Within PBEsol, NiCu2Sn4 (C2/m, monoclinic) is found to have a θ_D^el of 274.2 K. Within r2SCAN, HfZrSiO6 (I4mm, tetragonal) is found to have an average electron effective mass of 0.30 m_0. TiTe3 (P4/mmm, tetragonal) (ε_biax = +1% in the (110) plane) was studied in SevenNet-l3i5 (machine-learned potential), where its average volume per atom equals 27.8 A^3/atom. Within MS-PBEl, Y3Fe2Co6Ni (R-3m, rhombohedral) is found to have a total magnetic moment per atom of 1.06 Bohr magnetons per atom. AlMnPd6 (P4/mmm) was studied in r2SCAN, where its speed of sound (shear waves, polycrystal) equals 2.010 km/s and its θ_D^el equals 276.3 K. Y3Ir2AgIn3 (P-62m, hexagonal) was studied in HSE12s, where its calculated VBM–CBM gap equals 0.00 eV. Within HSE06, LaGa2 (P6/mmm, hexagonal) (+1% uniaxial strain parallel to [1-100]) is found to have a calculated VBM–CBM gap of 0.00 eV. Measurements on unstrained LaGa2 (P6/mmm) find a band gap of 0 eV (a metal, no gap). Within PBEsol, Cr3NiP4 (P-1, triclinic) (remark: not the ground state) is found to have a density of 5.925 g cm⁻³, a ⟨d_NN⟩ of 2.273 Å, a cell length a of 6.064 Å, a lattice parameter b of 6.091 Å and a unit-cell parameter c of 6.634 Å. MnFe3Co2Pt4 (Pmm2) was studied in HSE03, where its calculated VBM–CBM gap equals 0.00 eV. LaNiO3 (P4/mbm, tetragonal) was studied in WC, where its electronic DOS in a window of about ±0.2 eV centered on the Fermi energy equals 0.326 states/eV per atom, its spin polarisation in the vicinity of the Fermi level equals -29.69 % and its largest atomic spin magnetic moment equals 0.332 μ_B. C8H18N2O4 (C2/m, monoclinic) (P = 4 GPa) was studied in vdW-DF (remark: doubtful), where its directionally averaged hole effective mass (harmonic mean) equals 3.972 m_0. MgSiO3 post-perovskite (Cmcm, orthorhombic) (-1.2% uniaxial strain parallel to [100]) was studied in r2SCAN, where its average electron effective mass equals 0.40 m_0. matlockite-type GdOCl was studied in r2SCAN, where its E_form equals -3.40 eV per atom. Experimentally, it has a formation enthalpy of -983.7 kJ/mol, or -3.398 eV/atom (tetragonal, 298 K). Within PET-OMat-S (machine-learned potential), ScCu2Al3 (P6/mmm, hexagonal) is found to have a C44 of 72.00 GPa, a Poisson's ratio (Voigt–Reuss–Hill average) of 0.221, a polycrystalline longitudinal sound velocity of 6.528 km/s, a speed of sound (shear waves, polycrystal) of 3.905 km/s and a θ_D^el of 511.2 K. CoBi2CrO6 (P-1, triclinic) was studied in PBE+U, where its cell length a equals 5.518 Å, its lattice parameter b equals 5.615 Å and its unit-cell parameter c equals 9.659 Å. BaYCrNiO5 (P4mm, tetragonal) was studied in r2SCAN, where its E_form equals -2.64 eV per atom.